Compound	Symmetry	System	Method	Remark	Result	expt.
VNbO4	Cmmm	-	LAK	doubtful: the cells may be in different spin or electronic states, so their differences needn't come from the stated change	density of states within about 0.2 eV of the Fermi level 0.115 states/eV per atom; spin polarisation near the Fermi level 86.92 %	-
WSiC2	R3m	-	PW91	-	density of states within about 0.2 eV of the Fermi level 0.393 states/eV per atom; mean Fermi velocity 3.354 10⁵ m/s	-
NbWO$_4$	Cmmm	-	PBEsol	-	density of states within about 0.2 eV of the Fermi level 0.473 states/eV per atom	-
VMn$_2$Hf	Fm-3m	-	PBEsol	-	density of states within about 0.2 eV of the Fermi level 0.737 states/eV per atom; mean Fermi velocity 3.684 10⁵ m/s; spin polarisation near the Fermi level -19.42 %; shear modulus (Hill average) 75.62 GPa; Young's modulus (Hill average) 201.5 GPa; elastic constant C11 381.2 GPa	-
η2-AlCu	-	+2.4% isotropic strain within the (100) plane	PBE	-	density of states within about 0.2 eV of the Fermi level 0.224 states/eV per atom; mean in-plane stress, positive in tension 4.848 GPa	-
Fe6GaSn	P-6m2	no spin	PBEsol	-	density of states within about 0.2 eV of the Fermi level 2.595 states/eV per atom; energy relative to the ferromagnetic start 347.1 meV per Fe atom	-
InFeNP	Pmm2	+3% biaxial (001) strain at constant perpendicular cell length	PBEsol	-	density of states within about 0.2 eV of the Fermi level 0.613 states/eV per atom; mean Fermi velocity 3.299 10⁵ m/s; energy relative to the unstrained cell 25.94 meV/atom; mean in-plane stress, positive in tension 8.505 GPa	-
AuCuSn	I4/mmm	-	LDA	-	density of states within about 0.2 eV of the Fermi level 0.314 states/eV per atom	-
Y$_3$Se$_4$	-	2D sheet	PBEsol	-	density of states within about 0.2 eV of the Fermi level 0.265 states/eV per atom	-
ditantalum nitride	P-3m1	-	r²SCAN+rVV10	-	density of states within about 0.2 eV of the Fermi level 0.365 states/eV per atom; mean Fermi velocity 6.802 10⁵ m/s	-
Si3C2Sn	I-4m2	-	PBE	-	density of states within about 0.2 eV of the Fermi level 0.261 states/eV per atom	-
VSnS$_4$	P-3m1	-	r²SCAN+rVV10	doubtful	density of states within about 0.2 eV of the Fermi level 0.303 states/eV per atom; spin polarisation near the Fermi level 91.81 %	-
Pd2NiGa	Pmm2	-	PBEsol	-	density of states within about 0.2 eV of the Fermi level 0.753 states/eV per atom; mean Fermi velocity 2.723 10⁵ m/s	-
MnAu$_2$	I4/mmm	at 15 GPa	r2SCAN	-	density of states within about 0.2 eV of the Fermi level 0.248 states/eV per atom; mean Fermi velocity 10.00 10⁵ m/s; spin polarisation near the Fermi level 7.36 %; largest spin moment on one atom 3.906 μB	MnAu2 (tetragonal, I4/mmm) at ambient pressure: ordered moment 3.04 μB (for Mn, 290 K)
WReSnSe6	Cm	+1% biaxial strain in the (001) plane	LDA	doubtful	density of states within about 0.2 eV of the Fermi level 0.347 states/eV per atom	-
NiNbS$_4$	P-6m2	-1.2% isotropic strain within the (0001) plane	PBE	-	density of states within about 0.2 eV of the Fermi level 0.561 states/eV per atom	-
CdSiSe$_2$	P-6m2	at the lattice parameters of CdSiS$_2$	rev-vdW-DF2	-	density of states within about 0.2 eV of the Fermi level 0.311 states/eV per atom	-
NiAg$_3$	Pnnm	-	PBE	-	density of states within about 0.2 eV of the Fermi level 0.601 states/eV per atom	-
RhCu$_3$	R-3m	-	PBE	-	density of states within about 0.2 eV of the Fermi level 0.716 states/eV per atom; mean Fermi velocity 4.093 10⁵ m/s	-
Pd$_2$SeTe	P-6m2	+2% isotropic strain within the (11-20) plane	WC	-	density of states within about 0.2 eV of the Fermi level 0.530 states/eV per atom	-
Nb	Im-3m	-	revPBE	-	density of states within about 0.2 eV of the Fermi level 1.556 states/eV per atom; mean Fermi velocity 5.459 10⁵ m/s; elastic constant C11 235.7 GPa; elastic constant C12 129.7 GPa	C11 246.5 GPa (bcc, single crystal, 300 K, adiabatic), C12 134.5 GPa (bcc, single crystal, 300 K)
Ru2Co4NiPt	P2/m	-1.5% biaxial strain in the (010) plane	PBE	-	density of states within about 0.2 eV of the Fermi level 1.463 states/eV per atom; spin polarisation near the Fermi level -17.54 %; largest spin moment on one atom 1.708 μB; energy relative to the unstrained cell 6.906 meV/atom; mean in-plane stress, positive in tension -5.985 GPa	-
cubic perovskite SrNbO$_3$	-	at the lattice parameters of BaNbO$_3$	PBEsol	-	density of states within about 0.2 eV of the Fermi level 0.249 states/eV per atom; shear modulus (Hill average) 77.74 GPa; Young's modulus (Hill average) 199.7 GPa; elastic constant C11 305.0 GPa; elastic constant C12 79.09 GPa; elastic constant C44 60.31 GPa	-
Ag$_3$Cu$_3$Al$_2$	Pmm2	-	PBEsol	-	density of states within about 0.2 eV of the Fermi level 0.322 states/eV per atom	-